Q: What does r2SCAN with HSE06 band edges give for tantalum at the indium position in bixbyite In₂O₃ in Ia3̄ (at the 24d position, 6 × O at ⟨d⟩ = 2.19 Å, dopant-favourable limit of the growth conditions (Δμ_Ta = -3.48 eV, Δμ_In = -0.02 eV, zero = pure element)) (remark: not checked against measurements)?
A: The formation energy with Fermi level at valence band top (charge +2) is -5.49 eV and the formation energy with Fermi level in mid gap is -2.89 eV.

Task: estimate the r2SCAN+rVV10 with HSE06 band edges result for carbon at the molybdenum position in rhombohedral MoS₂ (dopant-favourable growth limit, (Δμ_C, Δμ_Mo) = (0, -2.97) eV with respect to the elements) (remark: not checked against measurements).
Answer: formation energy with Fermi level at valence band top (charge +1) 5.00 eV, formation energy with Fermi level at valence band top (charge 0) 4.93 eV, formation energy with Fermi level at valence band top (charge -1) 5.49 eV, formation energy with Fermi level at valence band top (charge -2) 6.58 eV and formation energy with Fermi level in mid gap 4.77 eV

Task: estimate the r2SCAN with HSE06 band edges result for Ni on Sc's site in ScAl7N8 in Cm (an ordered alloy, in the growth that favours it most, with chemical potentials relative to the elements of 0 eV for Ni and -3.33 eV for Sc) (remark: the host itself is unstable; the chemical potentials are unsure; an unsure finite-size correction; not checked against measurements).
Answer: formation energy with Fermi level at valence band top (charge -3) 14.95 eV

Task: estimate the r2SCAN with HSE06 band edges result for Ge on Y's site in cubic Y2O3 in Ia-3 (on the 8a site with 6 O neighbours at a mean 2.28 Å, in the growth that favours it most, with chemical potentials relative to the elements of 0 eV for Ge and -5.13 eV for Y) (remark: not checked against measurements).
Answer: formation energy with Fermi level at valence band top (charge +1) -1.52 eV, formation energy with Fermi level at valence band top (charge 0) 2.60 eV, formation energy with Fermi level at valence band top (charge -1) 5.71 eV and formation energy with Fermi level in mid gap 1.31 eV

Task: estimate the r2SCAN+rVV10 with HSE06 band edges result for Mo on In's site in In3AlAs4 in P-43m (an ordered alloy, in the growth that favours it most, with chemical potentials relative to the elements of -0.35 eV for Mo and -0.42 eV for In) (remark: not checked against measurements).
Answer: formation energy with Fermi level at valence band top (charge +3) 2.34 eV, formation energy with Fermi level at valence band top (charge +1) 1.57 eV, formation energy with Fermi level at valence band top (charge 0) 2.53 eV, formation energy with Fermi level at valence band top (charge -1) 4.12 eV and formation energy with Fermi level in mid gap 2.09 eV

Task: estimate the r2SCAN with HSE06 band edges + a polaron self-interaction correction result for calcium at the indium position in ZnInGaO₄ in R3m (dopant-favourable growth limit, (Δμ_Ca, Δμ_In) = (-5.47, -2.98) eV with respect to the elements) (remark: not checked against measurements).
Answer: formation energy with Fermi level at valence band top (charge 0) 2.04 eV

Task: estimate the r2SCAN+rVV10 with HSE06 band edges result for a cobalt interstitial defect in alpha-SnO (at the chemical-potential limit giving the lowest formation energy, Δμ(Co) = 0 eV (elemental reference)) (remark: an unsure finite-size correction; a lower state may be missing; not checked against measurements).
Answer: formation energy with Fermi level at valence band top (charge +1) 2.04 eV and formation energy with Fermi level in mid gap 2.18 eV

Task: estimate the r2SCAN with HSE06 band edges result for a titanium interstitial defect in β-Ga₂O₃ (at the chemical-potential limit giving the lowest formation energy, Δμ(Ti) = -3.27 eV (elemental reference)) (remark: a lower state may be missing; an unsure finite-size correction; not checked against measurements).
Answer: formation energy with Fermi level at valence band top (charge +4) -8.51 eV, formation energy with Fermi level at valence band top (charge +3) -5.45 eV and formation energy with Fermi level in mid gap -0.12 eV

Q: What does r2SCAN with HSE06 band edges give for tantalum at the titanium position in anatase TiO₂ (dopant-favourable growth limit, (Δμ_Ta, Δμ_Ti) = (-1.01, -2.02) eV with respect to the elements) (remark: not checked against measurements)?
A: The formation energy with Fermi level at valence band top (charge +1) is -3.79 eV and the formation energy with Fermi level in mid gap is -1.97 eV.

Task: estimate the r2SCAN with HSE06 band edges result for C on O's site in HfO2 in P42/nmc (in the growth that favours it most, with chemical potentials relative to the elements of 0 eV for C and -4.55 eV for O) (remark: not checked against measurements).
Answer: formation energy with Fermi level at valence band top (charge -1) 7.32 eV and formation energy with Fermi level at valence band top (charge -2) 9.94 eV

Q: What does r2SCAN+rVV10 with HSE06 band edges give for an iron interstitial defect in AlSb in F4̄3m (at the chemical-potential limit giving the lowest formation energy, Δμ(Fe) = -0.1 eV (elemental reference)) (remark: a lower state may be missing; not checked against measurements)?
A: The formation energy with Fermi level at valence band top (charge +1) is 1.35 eV, the formation energy with Fermi level at valence band top (charge 0) is 2.29 eV, the formation energy with Fermi level at valence band top (charge -1) is 3.92 eV, the formation energy with Fermi level at valence band top (charge -2) is 6.29 eV, the formation energy with Fermi level at valence band top (charge -3) is 8.29 eV and the formation energy with Fermi level in mid gap is 2.23 eV.

Q: What does r2SCAN with HSE06 band edges give for cerium at the lanthanum position in hexagonal La₂O₃ (dopant-favourable growth limit, (Δμ_Ce, Δμ_La) = (0, 0) eV with respect to the elements) (remark: not checked against measurements)?
A: The formation energy with Fermi level at valence band top (charge +1) is -3.04 eV, the formation energy with Fermi level at valence band top (charge 0) is 0.06 eV and the formation energy with Fermi level in mid gap is -0.40 eV.

Task: estimate the r2SCAN with HSE06 band edges result for germanium at the silicon position in β-MoSi₂ in P6₂22 (dopant-favourable growth limit, (Δμ_Ge, Δμ_Si) = (-0.11, -0.49) eV with respect to the elements) (remark: an unsure finite-size correction; not checked against measurements).
Answer: formation energy with Fermi level at valence band top (charge 0) 0.36 eV and formation energy with Fermi level in mid gap 0.36 eV

Task: estimate the r2SCAN+rVV10 with HSE06 band edges + a hydrogenic model with r2SCAN's band mass result for Zr on Sb's site in rhombohedral Sb2Te3 in R-3m (in the growth that favours it most, with chemical potentials relative to the elements of -2.74 eV for Zr and 0 eV for Sb) (remark: an unsure finite-size correction; not checked against measurements).
Answer: formation energy with Fermi level at valence band top (charge 0) 0.72 eV

Task: estimate the r2SCAN with HSE06 band edges result for a titanium interstitial defect in alpha-quartz GeO₂ in P3₁21 (at the chemical-potential limit giving the lowest formation energy, Δμ(Ti) = -4.72 eV (elemental reference)) (remark: a lower state may be missing; an unsure finite-size correction; not checked against measurements).
Answer: formation energy with Fermi level at valence band top (charge +4) -7.63 eV and formation energy with Fermi level at valence band top (charge +3) -5.93 eV

Task: estimate the r2SCAN with HSE06 band edges result for lithium at the carbon position in 3C-SiC (dopant-favourable growth limit, (Δμ_Li, Δμ_C) = (-0.42, -0.59) eV with respect to the elements) (remark: not checked against measurements).
Answer: formation energy with Fermi level at valence band top (charge +2) 2.50 eV, formation energy with Fermi level at valence band top (charge +1) 4.14 eV and formation energy with Fermi level at valence band top (charge -1) 8.74 eV

Q: What does r2SCAN with HSE06 band edges give for nickel at the titanium position in cubic SrTiO₃ in Pm3̄m (dopant-favourable growth limit, (Δμ_Ni, Δμ_Ti) = (-1.27, -8.79) eV with respect to the elements) (remark: not checked against measurements)?
A: The formation energy with Fermi level at valence band top (charge 0) is 0.59 eV, the formation energy with Fermi level at valence band top (charge -1) is 2.08 eV, the formation energy with Fermi level at valence band top (charge -2) is 3.39 eV and the formation energy with Fermi level in mid gap is 0.06 eV.

Q: What does r2SCAN+rVV10 with HSE06 band edges give for a tantalum interstitial defect in 2H-MoSe₂ in P6₃/mmc (at the chemical-potential limit giving the lowest formation energy, Δμ(Ta) = -0.58 eV (elemental reference)) (remark: a lower state may be missing; an unsure finite-size correction; not checked against measurements)?
A: The formation energy with Fermi level at valence band top (charge +5) is 3.73 eV and the formation energy with Fermi level at valence band top (charge +4) is 3.28 eV.

Task: estimate the r2SCAN with HSE06 band edges result for fluorine at the oxygen position in ZrO₂ in P4₂/nmc (dopant-favourable growth limit, (Δμ_F, Δμ_O) = (-4.95, -5.34) eV with respect to the elements) (remark: not checked against measurements).
Answer: formation energy with Fermi level at valence band top (charge +1) -4.51 eV, formation energy with Fermi level at valence band top (charge -1) 6.21 eV and formation energy with Fermi level in mid gap -1.65 eV

Q: What does r2SCAN with HSE06 band edges give for a boron interstitial defect in HfZrO₄ in Cmmm (at the chemical-potential limit giving the lowest formation energy, Δμ(B) = -0.18 eV (elemental reference)) (remark: a lower state may be missing; the host itself is unstable; the chemical potentials are unsure; not checked against measurements)?
A: The formation energy with Fermi level at valence band top (charge +3) is -9.23 eV, the formation energy with Fermi level at valence band top (charge +1) is 0.23 eV, the formation energy with Fermi level at valence band top (charge 0) is 4.90 eV, the formation energy with Fermi level at valence band top (charge -1) is 9.16 eV, the formation energy with Fermi level at valence band top (charge -2) is 13.17 eV and the formation energy with Fermi level at valence band top (charge -3) is 17.56 eV.

Q: What does r2SCAN with HSE06 band edges give for Br on Se's site in zinc-blende ZnSe in F-43m (in the growth that favours it most, with chemical potentials relative to the elements of -1.57 eV for Br and -1.7 eV for Se) (remark: not checked against measurements)?
A: The formation energy with Fermi level at valence band top (charge +1) is -1.06 eV and the formation energy with Fermi level in mid gap is 0.15 eV.